Calculated properties

[ωB97M-V/SMD//B3LYP-D4] first intermediate in the aqueous cleavage of the Si-Si bond of SiH2(OH)-Si(GeH3)3 (a cluster model of SiGe) by HF2⁻, 3 further explicit waters, etchant at 1 mol/L, associative path; at this point: adduct: Si-Si Wiberg bond order (bond to the leaving group) = 0.90, intrinsic atomic orbital charge on the central Si = 0.95 e, intrinsic atomic orbital charge on the leaving Si = -0.09 e, Si-F Wiberg bond order (new bond) = 0.37
[ωB97M-V/SMD//B3LYP-D4] intermediate in the aqueous oxidation of the Si-Si bond of Si(OH)-Si across the dimer of a nine-atom cage cut from Si(100) and capped with H (a cluster model of silicon) by peracetic acid, 3 further explicit waters, etchant at 1 mol/L, multistep oxidation; at this point: adduct: Si-Si Wiberg bond order (bond to the leaving group) = 0.90, intrinsic atomic orbital charge on the central Si = 0.76 e, intrinsic atomic orbital charge on the leaving Si = -0.03 e